Calculated properties

Task: estimate the HSE06 result for Cd2Mg2S3Se [Cm].
Answer: electron effective mass 0.21 m_0

Q: What does HISS give for a two-dimensional crystal of boron monoselenide [Fmm2] (thickness of 2 layers) (remark: doubtful)?
A: The electron effective mass is 0.28 m_0.

Task: estimate the HISS result for a two-dimensional crystal of lead monoxide [P63mc] (thickness of 4 layers).
Answer: electron effective mass 0.57 m_0

Q: What does r2SCAN+D3(BJ)-ATM give for MgO8V2Zn2 [C2/m] (remark: doubtful)?
A: The electron effective mass is 4.36 m_0.

Task: estimate the rSCAN result for silicon diselenide [P-4m2] (remark: doubtful: the result may have an error that comes from the set-up or the analysis).
Answer: electron effective mass 0.25 m_0

Q: What does r²SCAN give for AsNaS2 [C2/c]?
A: The electron effective mass is 0.40 m_0.

Q: What does r2SCAN+SOC give for Lu2TlF7 [Cmmm]?
A: The electron effective mass is 1.33 m_0.

Q: What does rev-vdW-DF2 give for GaPt2SbTi2 [I-42d] (remark: doubtful)?
A: The electron effective mass is 0.62 m_0.

Task: estimate the LDA result for a two-dimensional crystal of Se2Te [C2] (thickness of 5 layers) (remark: doubtful).
Answer: electron effective mass 0.51 m_0

Task: estimate the revTPSS result for GeMgO6SiZn [Cc].
Answer: electron effective mass 0.37 m_0

Task: estimate the GGA-PBEsol result for KN2Ta [I-42d].
Answer: electron effective mass 0.58 m_0

Task: estimate the r2SCAN+D3(BJ) result for tungsten sulfoselenide [C2/m] (remark: doubtful).
Answer: electron effective mass 0.52 m_0